Q: What does PET-MAD-S 1.6+D3(BJ) (machine-learned potential) give for germanium replacing aluminum (Ge_Al) in AlScN2 (R-3m, no. 166) (1 in 7)?
A: The substitution energy is 3.51 eV.

Q: What does revPBE give for the (0 1 0) PtZrSi2 surface (Pmc21, no. 26) (6.9 Å film)?
A: The density of states N(E) averaged over approximately EF ± 0.2 eV is 0.653 states/eV per atom.

Q: What does GGA-PBE give for the (10-10) Sn2ZnNi surface (P-3m1, no. 164) (11.0 Å film)?
A: The WF is 4.29 eV.

Task: estimate the GGA-PBEsol result for antimony replacing tellurium (Sb_Te) (site 5 of 5) in ZnCd4Te5 (Cm, no. 8) (1 in 15).
Answer: substitution energy 1.48 eV

Task: estimate the GGA-PBE result for TiZr2N3 (P-3m1, no. 164).
Answer: density of states N(E) averaged over approximately EF ± 0.4 eV 0.351 states/eV per atom

Task: estimate the r²SCAN result for a neutral aluminum antisite on the gallium site (Al_Ga) (6-fold site) in AlGa2InO6 (Cm, no. 8) (30-atom cell).
Answer: calculated widest DOS gap near the Fermi level EF 2.622 eV and calculated HOMO-LUMO energy gap ΔEHL 2.622 eV

Task: estimate the revPBE result for the (0001) hexagonal NbSi2 surface (4.4 Å film) (remark: doubtful: it includes the strain energy of another functional's geometry).
Answer: surface energy 2.00 J/m2

Task: estimate the MACE-MPA-0 (machine-learned potential) result for a neutral sulfur antisite on the magnesium site (S_Mg) (site 3 of 3) in ZnMg6S7 (R-3m, no. 166) (42-atom cell, from the pure elements).
Answer: formation enthalpy 5.17 eV